Calculated properties

ScCu2Al (Fm-3m)
functional: r2SCAN meta-GGA
atomic volume: 14.6 Å^3/atom

Li2BeO2 (Pna21)
functional: r2SCAN meta-GGA
atomic volume: 7.4 Å^3/atom

KPd5Ge3 (Cmcm)
functional: r2SCAN meta-GGA
⟨γ⟩_Wulff: 0.98 J/m2
relative area of the most exposed facet family in the Wulff construction: 18 %
flatness of the equilibrium crystal habit: 1.05
particle elongation (Gibbs–Wulff construction): 1.03
sphericity of the equilibrium crystal shape: 0.97
formation energy E_f of 5 nm NPs: -0.310 eV per atom

Lu6Ni16Ge7 (Fm-3m)
functional: r2SCAN meta-GGA
ρ_calc: 10.28 g/cm3
formation energy with respect to competing phases: 14 meV per atom
cohesive energy E_c: 4.95 eV per atom
electronic DOS g(E_F): 0.67 per eV per atom

Y6In3O2 (I4/mmm)
functional: r2SCAN+rVV10
atomic volume: 24.3 Å^3/atom

tetragonal YOF (P4/nmm), neutral O vacancy
functional: r2SCAN meta-GGA
vacancy-induced Δμ_tot: 0.00 μ_B

Ta14S29(111) slab (P1)
functional: r2SCAN+rVV10
surface energy γ: 0.74 J/m2

Sc2RuGa (Fm-3m)
functional: r2SCAN meta-GGA
ρ_calc: 6.23 g/cm3
formation energy with respect to competing phases: 64 meV per atom
cohesive energy E_c: 4.94 eV per atom
electronic DOS g(E_F): 0.47 per eV per atom

TlLa2SbO6 (P21/c)
functional: r2SCAN meta-GGA
atomic volume: 16.5 Å^3/atom

Hf3CoIrCuInSb2 (P3m1)
functional: HSE06 hybrid DFT
HSE06 bulk modulus: 142 GPa
HSE06 shear modulus G: 80 GPa
elastic modulus E at the HSE06 level: 202 GPa

CsLiHfSe3(011) slab (Cmcm), slab: large
functional: the study of adsorption in HSE06+D4 (starting from r2SCAN+rVV10's structures)
CO adsorption energy (HSE06+D4): -0.70 eV

Ba2FeWO8 (I-4)
functional: r2SCAN meta-GGA
ρ_calc: 5.45 g/cm3
formation energy with respect to competing phases: 28 meV per atom
cohesive energy E_c: 5.64 eV per atom

Zr6Al4N3 (Cmcm)
functional: DFT-LDA
formation energy: -1.22 eV per atom

RbNbO2(0001) slab (P63/mmc)
functional: r2SCAN meta-GGA
surface energy γ: 0.16 J/m2

ZrNi3Zn9(021) slab (C2/m), spin-paired calculation
functional: r2SCAN meta-GGA
surface energy γ: 1.47 J/m2

Pd2PtB (C2/c)
functional: r2SCAN meta-GGA
ρ_calc: 13.03 g/cm3
formation energy with respect to competing phases: -30 meV per atom
cohesive energy E_c: 5.31 eV per atom
electronic DOS g(E_F): 0.26 per eV per atom